DFT results

Task: estimate the DFT (r2SCAN) result for an O atom (bonded to 1 In, 1 Ga and 1 Zn; 2.32 Å from the defect) at interstitial H (charge -1; as H on metal; nearest metals Zn at 1.7 Å, Zn at 1.7 Å, Ga at 2.9 Å, Zn at 3.1 Å and Ga at 3.4 Å) in amorphous mixed oxide of indium, gallium and zinc in the atomic proportions 1:3:6 (remark: not checked against measurements; a learned potential made the glass; usually not the lowest form at this charge; without the cell's charged background, about 0.2 eV higher per unit of positive charge; with the core hole its sign may differ).
Answer: initial-state O 1s core-level binding energy shift relative to the O average in the defect-free film -0.52 eV and initial-state oxygen 1s core-electron binding energy minus that of the same atom without the defect -0.15 eV

Task: estimate the DFT (r2SCAN) result for an O atom (bonded to 3 In and 1 Zn; 2.89 Å from the defect) at interstitial H (charge +1; as a hydroxyl; nearest metals In at 2.6 Å, Zn at 2.7 Å, In at 2.8 Å, In at 2.8 Å and Ga at 2.9 Å) in amorphous mixed oxide of indium, gallium and zinc in the atomic proportions 5:1:6 (remark: not checked against measurements; a learned potential made the glass; without the cell's charged background, about 0.2 eV higher per unit of positive charge; with the core hole its sign may differ).
Answer: initial-state O 1s core-level binding energy shift relative to the O average in the defect-free film 0.10 eV and initial-state oxygen 1s core-electron binding energy minus that of the same atom without the defect 0.02 eV

Q: What does DFT (r2SCAN) give for an O atom (bonded to 1 In and 3 Zn; 3.14 Å from the defect) at an O vacancy holding one H (charge -1; as H on metal; the missing O was bonded to 3 Zn; nearest metals Zn at 1.7 Å, Zn at 1.7 Å, Zn at 2.8 Å, Zn at 3.1 Å and In at 3.1 Å) in In-Zn-O in the amorphous phase (In:Zn at. ratio 1:2) (remark: not checked against measurements; a learned potential made the glass; it may ionize in a larger cell; metals trap two of the electrons, and in HSE06 such forms are almost never as stable as charge +1; includes a lasting rearrangement of the glass; without the cell's charged background, about 0.2 eV higher per unit of positive charge; with the core hole its sign may differ)?
A: The initial-state O 1s core-level binding energy shift relative to the O average in the defect-free film is 0.06 eV and the initial-state oxygen 1s core-electron binding energy minus that of the same atom without the defect is -0.13 eV.

Q: What does DFT (r2SCAN) give for an O atom (bonded to 1 In and 2 Ga; to 1 In and 3 Ga without the defect; 3.15 Å from the defect) at interstitial H (charge +1; as a hydroxyl; nearest metals Zn at 2.4 Å, In at 2.6 Å, Zn at 2.8 Å, Ga at 3.2 Å and Ga at 3.4 Å) in amorphous mixed oxide of indium, gallium and zinc in the atomic proportions 3:2:1 (remark: not checked against measurements; a learned potential made the glass; without the cell's charged background, about 0.2 eV higher per unit of positive charge; with the core hole its sign may differ)?
A: The initial-state O 1s core-level binding energy shift relative to the O average in the defect-free film is 0.58 eV and the initial-state oxygen 1s core-electron binding energy minus that of the same atom without the defect is 0.00 eV.

Task: estimate the DFT (r2SCAN) result for an O atom (bonded to 2 In and 1 Ga; 2.66 Å from the defect) at an O vacancy (charge 0; the missing O was bonded to 2 In, 1 Ga and 1 Zn; nearest metals Ga at 1.4 Å, In at 2.0 Å, In at 2.2 Å, Zn at 2.6 Å and Ga at 3.2 Å) in amorphous mixed oxide of indium, gallium and zinc in the atomic proportions 3:1:1 (remark: not checked against measurements; a learned potential made the glass; it may ionize in a larger cell; with the core hole its sign may differ).
Answer: initial-state O 1s core-level binding energy shift relative to the O average in the defect-free film 0.07 eV and initial-state oxygen 1s core-electron binding energy minus that of the same atom without the defect 0.15 eV

Q: What does DFT (r2SCAN) give for an O atom (bonded to 2 In and 1 Ga; 2.76 Å from the defect) at an O vacancy (charge +2; the missing O was bonded to 2 Ga and 1 Zn; nearest metals Ga at 1.8 Å, Zn at 1.9 Å, Ga at 2.7 Å, Ga at 2.7 Å and Ga at 3.4 Å) in amorphous mixed oxide of indium, gallium and zinc in the atomic proportions 2:1:1 (remark: not checked against measurements; a learned potential made the glass; without the cell's charged background, about 0.2 eV higher per unit of positive charge; with the core hole its sign may differ)?
A: The initial-state O 1s core-level binding energy shift relative to the O average in the defect-free film is -0.06 eV and the initial-state oxygen 1s core-electron binding energy minus that of the same atom without the defect is 0.14 eV.

Task: estimate the DFT (r2SCAN) result for an O atom (bonded to 4 Ga; 3.44 Å from the defect) at interstitial H (charge -1; as a hydroxyl; nearest metals Ga at 2.4 Å, Ga at 2.5 Å, Ga at 2.5 Å, Ga at 2.7 Å and Ga at 2.8 Å) in In-Ga-O in the amorphous phase (In:Ga at. ratio 1:5) (remark: not checked against measurements; a learned potential made the glass; metals trap two of the electrons, and in HSE06 such forms are almost never as stable as charge +1; without the cell's charged background, about 0.2 eV higher per unit of positive charge; with the core hole its sign may differ).
Answer: initial-state O 1s core-level binding energy shift relative to the O average in the defect-free film 0.06 eV and initial-state oxygen 1s core-electron binding energy minus that of the same atom without the defect 0.05 eV

Q: What does DFT (r2SCAN) give for an O atom (bonded to 3 In; 3.97 Å from the defect) at an O vacancy holding one H (charge -1; as H on metal; the missing O was bonded to 3 In and 1 Ga; nearest metals In at 1.9 Å, In at 2.0 Å, Ga at 2.1 Å, In at 2.7 Å and Ga at 3.7 Å) in In-Ga-O in the amorphous phase (In:Ga at. ratio 3:1) (remark: not checked against measurements; a learned potential made the glass; it may ionize in a larger cell; metals trap two of the electrons, and in HSE06 such forms are almost never as stable as charge +1; without the cell's charged background, about 0.2 eV higher per unit of positive charge; with the core hole its sign may differ)?
A: The initial-state O 1s core-level binding energy shift relative to the O average in the defect-free film is -0.49 eV and the initial-state oxygen 1s core-electron binding energy minus that of the same atom without the defect is 0.00 eV.

Task: estimate the DFT (r2SCAN) result for an O atom (bonded to 2 In and 1 Zn; 3.14 Å from the defect) at interstitial H (charge -1; as a hydroxyl; nearest metals Zn at 2.6 Å, Zn at 2.6 Å, In at 2.7 Å, In at 2.7 Å and Zn at 3.0 Å) in In-Zn-O in the amorphous phase (In:Zn at. ratio 1:1) (remark: not checked against measurements; a learned potential made the glass; it may ionize in a larger cell; metals trap two of the electrons, and in HSE06 such forms are almost never as stable as charge +1; includes a lasting rearrangement of the glass; without the cell's charged background, about 0.2 eV higher per unit of positive charge; with the core hole its sign may differ).
Answer: initial-state O 1s core-level binding energy shift relative to the O average in the defect-free film 0.10 eV and initial-state oxygen 1s core-electron binding energy minus that of the same atom without the defect -0.04 eV

Q: What does DFT (r2SCAN) give for an O atom (bonded to 2 In, 1 Ga and 1 Zn; 3.98 Å from the defect) at interstitial H (charge +1; as a hydroxyl; nearest metals Zn at 2.3 Å, In at 2.4 Å, Ga at 2.6 Å, In at 2.6 Å and Ga at 2.8 Å) in amorphous mixed oxide of indium, gallium and zinc in the atomic proportions 1:2:1 (remark: not checked against measurements; a learned potential made the glass; without the cell's charged background, about 0.2 eV higher per unit of positive charge; with the core hole its sign may differ)?
A: The initial-state O 1s core-level binding energy shift relative to the O average in the defect-free film is 0.24 eV and the initial-state oxygen 1s core-electron binding energy minus that of the same atom without the defect is 0.33 eV.

Task: estimate the DFT (r2SCAN) result for an O atom (bonded to 3 In and 1 Ga; 3.39 Å from the defect) at an O vacancy (charge +2; the missing O was bonded to 4 In; nearest metals In at 2.1 Å, In at 2.2 Å, In at 2.4 Å, In at 2.7 Å and In at 3.2 Å) in In-Ga-O in the amorphous phase (In:Ga at. ratio 2:1) (remark: not checked against measurements; a learned potential made the glass; without the cell's charged background, about 0.2 eV higher per unit of positive charge; with the core hole its sign may differ).
Answer: initial-state O 1s core-level binding energy shift relative to the O average in the defect-free film -0.18 eV and initial-state oxygen 1s core-electron binding energy minus that of the same atom without the defect -0.20 eV

Q: What does DFT (r2SCAN) give for an O atom (bonded to 1 In and 2 Ga; 3.68 Å from the defect) at an O vacancy with one H 2.1 Å away (charge -1; as H on metal; the missing O was bonded to 1 Ga and 3 Zn; the metals nearest to the vacant site are Ga at 1.7 Å, Zn at 1.8 Å, Zn at 2.0 Å, Zn at 2.6 Å and Zn at 2.7 Å) in amorphous InGaZnO$_4$ quenched at 270 K/ps (remark: not checked against measurements; a learned potential made the glass; it may ionize in a larger cell; metals trap two of the electrons, and in HSE06 such forms are almost never as stable as charge +1; includes a lasting rearrangement of the glass; without the cell's charged background, about 0.2 eV higher per unit of positive charge; with the core hole its sign may differ)?
A: The initial-state O 1s core-level binding energy shift relative to the O average in the defect-free film is -0.38 eV and the initial-state oxygen 1s core-electron binding energy minus that of the same atom without the defect is -0.01 eV.

Q: What does DFT (r2SCAN) give for an O atom (bonded to 4 In; 3.02 Å from the defect) at interstitial H (charge +1; as a hydroxyl; nearest metals In at 2.4 Å, In at 2.6 Å, In at 2.7 Å, In at 2.9 Å and In at 3.0 Å) in amorphous In$_2$O$_3$ (a-In$_2$O$_3$) (remark: not checked against measurements; a learned potential made the glass; without the cell's charged background, about 0.2 eV higher per unit of positive charge; with the core hole its sign may differ)?
A: The initial-state O 1s core-level binding energy shift relative to the O average in the defect-free film is 0.00 eV and the initial-state oxygen 1s core-electron binding energy minus that of the same atom without the defect is 0.02 eV.

Task: estimate the DFT (r2SCAN) result for an O atom (bonded to 3 In and 1 Ga; 3.45 Å from the defect) at interstitial H (charge -1; as a hydroxyl; nearest metals Ga at 2.4 Å, In at 2.8 Å, Ga at 2.9 Å, Ga at 3.1 Å and Ga at 3.4 Å) in In-Ga-O in the amorphous phase (In:Ga at. ratio 1:2) (remark: not checked against measurements; a learned potential made the glass; metals trap two of the electrons, and in HSE06 such forms are almost never as stable as charge +1; without the cell's charged background, about 0.2 eV higher per unit of positive charge; with the core hole its sign may differ).
Answer: initial-state O 1s core-level binding energy shift relative to the O average in the defect-free film 0.24 eV and initial-state oxygen 1s core-electron binding energy minus that of the same atom without the defect 0.12 eV

Q: What does DFT (r2SCAN) give for an O atom (neighbours Zn at 1.89 Å (which has 4 O), Zn at 1.96 Å (5 O), In at 1.98 Å (5 O); 2.5 Å from the defect) at an O vacancy with one H 3.7 Å away (charge -1; as H on metal; the missing O was bonded to 4 In; the metals nearest to the vacant site are Ga at 1.7 Å, In at 1.7 Å, In at 1.8 Å, In at 3.2 Å and Zn at 3.6 Å) in amorphous In-Ga-Zn oxide (In:Ga:Zn = 4:1:1) (remark: not checked against measurements; a learned potential made the glass; it may ionize in a larger cell; metals trap two of the electrons, and in HSE06 such forms are almost never as stable as charge +1; without the cell's charged background, about 0.2 eV higher per unit of positive charge; with the core hole its sign may differ)?
A: The initial-state O 1s core-level binding energy shift relative to the O average in the defect-free film is -0.67 eV and the initial-state oxygen 1s core-electron binding energy minus that of the same atom without the defect is -0.72 eV.

Q: What does DFT (r2SCAN) give for an O atom (bonded to 2 Ga; 3.30 Å from the defect) at an O vacancy holding one H (charge -1; as H on metal; the missing O was bonded to 2 In, 1 Ga and 1 Zn; nearest metals In at 1.7 Å, Zn at 2.2 Å, Ga at 2.3 Å, In at 3.1 Å and Ga at 3.4 Å) in amorphous mixed oxide of indium, gallium and zinc in the atomic proportions 2:3:1 (remark: not checked against measurements; a learned potential made the glass; it may ionize in a larger cell; metals trap two of the electrons, and in HSE06 such forms are almost never as stable as charge +1; without the cell's charged background, about 0.2 eV higher per unit of positive charge; with the core hole its sign may differ)?
A: The initial-state O 1s core-level binding energy shift relative to the O average in the defect-free film is -0.55 eV and the initial-state oxygen 1s core-electron binding energy minus that of the same atom without the defect is 0.08 eV.

Q: What does DFT (r2SCAN) give for an O atom (bonded to 4 In; 2.94 Å from the defect) at an O vacancy holding one H (charge +1; as H on metal; the missing O was bonded to 4 In; nearest metals In at 2.0 Å, In at 2.3 Å, In at 2.5 Å, In at 2.9 Å and Zn at 3.4 Å) in In-Zn-O in the amorphous phase (In:Zn at. ratio 5:1) (remark: not checked against measurements; a learned potential made the glass; without the cell's charged background, about 0.2 eV higher per unit of positive charge; with the core hole its sign may differ)?
A: The initial-state O 1s core-level binding energy shift relative to the O average in the defect-free film is 0.56 eV and the initial-state oxygen 1s core-electron binding energy minus that of the same atom without the defect is 0.04 eV.

Task: estimate the DFT (r2SCAN) result for an O atom (bonded to 1 Ga and 3 Zn; 3.93 Å from the defect) at an O vacancy with one H 2.8 Å away (charge -1; as H on metal; the missing O was bonded to 3 Ga; the metals nearest to the vacant site are Ga at 1.5 Å, Ga at 1.6 Å, Ga at 2.5 Å, Zn at 3.3 Å and Zn at 3.7 Å) in amorphous Ga-Zn oxide (Ga:Zn = 1:2) (remark: not checked against measurements; a learned potential made the glass; metals trap two of the electrons, and in HSE06 such forms are almost never as stable as charge +1; without the cell's charged background, about 0.2 eV higher per unit of positive charge; with the core hole its sign may differ).
Answer: initial-state O 1s core-level binding energy shift relative to the O average in the defect-free film -0.17 eV and initial-state oxygen 1s core-electron binding energy minus that of the same atom without the defect -0.33 eV

Task: estimate the DFT (r2SCAN) result for an O atom (bonded to 2 Ga and 1 Zn; 3.42 Å from the defect) at interstitial H (charge +1; as a hydroxyl; nearest metals Ga at 2.4 Å, Zn at 2.5 Å, Zn at 2.6 Å, Ga at 2.7 Å and Ga at 3.0 Å) in amorphous Ga-Zn oxide (Ga:Zn = 2:1) (remark: not checked against measurements; a learned potential made the glass; includes a lasting rearrangement of the glass; without the cell's charged background, about 0.2 eV higher per unit of positive charge; with the core hole its sign may differ).
Answer: initial-state O 1s core-level binding energy shift relative to the O average in the defect-free film 0.38 eV and initial-state oxygen 1s core-electron binding energy minus that of the same atom without the defect 0.76 eV

Task: estimate the DFT (r2SCAN) result for an O atom (bonded to 2 Ga and 1 Zn; 3.46 Å from the defect) at interstitial H (charge +1; as a hydroxyl; nearest metals Ga at 2.4 Å, Ga at 2.4 Å, Ga at 2.8 Å, Zn at 3.0 Å and Ga at 3.1 Å) in amorphous mixed oxide of indium, gallium and zinc in the atomic proportions 1:4:1 (remark: not checked against measurements; a learned potential made the glass; without the cell's charged background, about 0.2 eV higher per unit of positive charge; with the core hole its sign may differ).
Answer: initial-state O 1s core-level binding energy shift relative to the O average in the defect-free film 0.05 eV and initial-state oxygen 1s core-electron binding energy minus that of the same atom without the defect 0.07 eV

Q: What does DFT (r2SCAN) give for an O atom (bonded to 1 In and 2 Ga; to 2 In and 1 Ga without the defect; 1.44 Å from the defect) at an O vacancy (charge +2; the missing O was bonded to 1 In and 2 Ga; nearest metals Ga at 1.9 Å, Ga at 2.1 Å, In at 2.4 Å, In at 3.4 Å and In at 3.6 Å) in amorphous In-Ga oxide (In:Ga = 1:1) (remark: not checked against measurements; a learned potential made the glass; without the cell's charged background, about 0.2 eV higher per unit of positive charge; with the core hole its sign may differ)?
A: The initial-state O 1s core-level binding energy shift relative to the O average in the defect-free film is 0.44 eV and the initial-state oxygen 1s core-electron binding energy minus that of the same atom without the defect is 0.90 eV.

Q: What does DFT (r2SCAN) give for an O atom (of a hydroxyl; neighbours Zn at 2.01 Å (which has 4 O), Zn at 2.06 Å (4 O), In at 2.17 Å (5 O); H at 0.999 Å; 1.0 Å from the defect) at an O vacancy holding two H (charge +2; as one H on metal and a hydroxyl; the missing O was bonded to 4 Zn; nearest metals Zn at 1.9 Å, Zn at 2.0 Å, Zn at 2.2 Å, Zn at 2.4 Å and Zn at 2.7 Å) in amorphous In-Zn oxide (In:Zn = 1:5) (remark: not checked against measurements; a learned potential made the glass; without the cell's charged background, about 0.2 eV higher per unit of positive charge; with the core hole its sign may differ)?
A: The initial-state O 1s core-level binding energy shift relative to the O average in the defect-free film is 0.80 eV and the initial-state oxygen 1s core-electron binding energy minus that of the same atom without the defect is 0.85 eV.

Q: What does DFT (r2SCAN) give for an O atom (bonded to 1 In, 2 Ga and 1 Zn; 3.89 Å from the defect) at interstitial H (charge +1; as a hydroxyl; nearest metals In at 2.5 Å, Ga at 2.5 Å, In at 2.6 Å, In at 2.7 Å and Zn at 2.8 Å) in amorphous mixed oxide of indium, gallium and zinc in the atomic proportions 3:1:2 (remark: not checked against measurements; a learned potential made the glass; without the cell's charged background, about 0.2 eV higher per unit of positive charge; with the core hole its sign may differ)?
A: The initial-state O 1s core-level binding energy shift relative to the O average in the defect-free film is 0.06 eV and the initial-state oxygen 1s core-electron binding energy minus that of the same atom without the defect is 0.18 eV.

Task: estimate the DFT (r2SCAN) result for an O atom (bonded to 2 In and 2 Zn; 3.41 Å from the defect) at an O vacancy (charge 0; the missing O was bonded to 3 In and 1 Zn; nearest metals In at 2.0 Å, In at 2.1 Å, In at 2.5 Å, Zn at 2.8 Å and In at 3.0 Å) in In-Zn-O in the amorphous phase (In:Zn at. ratio 2:1) (remark: not checked against measurements; a learned potential made the glass; it may ionize in a larger cell; with the core hole its sign may differ).
Answer: initial-state O 1s core-level binding energy shift relative to the O average in the defect-free film 0.31 eV and initial-state oxygen 1s core-electron binding energy minus that of the same atom without the defect -0.21 eV